Simulation summary

We ran DD-PBE0 on HSE06 geometries on Al on Si's site next to interstitial Co in diamond cubic Si in Fd-3m (charge 0, spin 1, about C3v symmetry, nucleus: Co with 1 Al at 2.42 Å and 9 Si at 2.47 to 2.77 Å, part of the defect and with the most spin) and found that its atomic spin population (Voronoi partitioning) is 1.576 electrons.